Crystal; Symmetry; Method; Remark; Bulk over shear modulus; Longitudinal sound speed [km/s]; Transverse sound speed [km/s]; Mean sound speed [km/s]; Debye temperature [K]; Minimum lattice thermal conductivity [W/(m K)]
YAg2Ga2; I4/mmm; r²SCAN; metallic, and in good metals electrons carry most of the heat; 2.95; 4.18; 2.02; 2.27; 251; 0.63
AuGaAl; P4/nmm; r²SCAN; metallic, and in good metals electrons carry most of the heat; 3.53; 3.96; 1.80; 2.03; 229; 0.60
Y2Ir3CuSi4; P-4m2; r²SCAN; metallic, and in good metals electrons carry most of the heat; 3.32; 5.08; 2.35; 2.65; 310; 0.84
Ca2InBi6; C2/m; r²SCAN+rVV10; metallic, and in good metals electrons carry most of the heat; 2.49; 2.52; 1.29; 1.45; 137; 0.29
Nb2FePdSn2; I-42d; r²SCAN; -; 2.35; 5.39; 2.81; 3.14; 352; 0.87
Nd3Sb5O12; I-43m; r²SCAN; -; 1.51; 4.45; 2.64; 2.92; 339; 0.82
Pd8Sn; I4/mmm; r²SCAN; metallic, and in good metals electrons carry most of the heat; 4.16; 4.50; 1.92; 2.17; 260; 0.75
ScPd4Sb; C2/m; r²SCAN; metallic, and in good metals electrons carry most of the heat; 4.70; 4.38; 1.78; 2.02; 236; 0.68
Fe3CoSi4; R3; r²SCAN; metallic, and in good metals electrons carry most of the heat; 1.85; 7.69; 4.31; 4.80; 647; 1.9
MoRh4Pt4; I4/mmm; r²SCAN; metallic, and in good metals electrons carry most of the heat; 2.08; 5.34; 2.89; 3.22; 393; 1.0
Mg2Pd8Pt3; P-1; r²SCAN; metallic, and in good metals electrons carry most of the heat; 3.10; 4.47; 2.12; 2.39; 288; 0.79
LaMnSbO6; P312; r²SCAN+U; -; 2.47; 6.35; 3.26; 3.65; 459; 1.3
Sc2Se2S; Immm; r²SCAN; -; 1.49; 5.15; 3.07; 3.39; 354; 0.77
Sr2Pd3ZnGe4; P-4m2; r²SCAN; metallic, and in good metals electrons carry most of the heat; 2.73; 4.27; 2.12; 2.38; 262; 0.65
BaCuSi; P213; r²SCAN; metallic, and in good metals electrons carry most of the heat; 2.12; 4.13; 2.22; 2.48; 255; 0.57
YIr2Si; I41/amd; r²SCAN; metallic, and in good metals electrons carry most of the heat; 2.59; 4.95; 2.50; 2.80; 319; 0.81
Ca4Cu4Si3; Cmcm; r²SCAN; metallic, and in good metals electrons carry most of the heat; 1.96; 5.41; 2.98; 3.32; 367; 0.87
Hf4CNS2; P-3m1; r²SCAN; metallic, and in good metals electrons carry most of the heat; 1.66; 5.41; 3.12; 3.47; 422; 1.1
Ag2CdSnTe3S; Cm; r²SCAN+rVV10; -; 3.56; 3.29; 1.49; 1.68; 160; 0.36
Sr3AuN; Pm-3m; r²SCAN+rVV10; metallic, and in good metals electrons carry most of the heat; 1.86; 3.73; 2.09; 2.33; 231; 0.49
Sc2MgPt2; P4/mbm; r²SCAN; metallic, and in good metals electrons carry most of the heat; 4.25; 4.13; 1.75; 1.98; 221; 0.60
BaTeF6; Fdd2; r²SCAN; -; 1.97; 3.45; 1.90; 2.11; 249; 0.63
SrMoAsO6; P312; r²SCAN+U; -; 2.37; 5.91; 3.07; 3.43; 430; 1.2
MgRh6Ir; Fm-3m; r²SCAN; metallic, and in good metals electrons carry most of the heat; 1.79; 5.99; 3.39; 3.77; 467; 1.2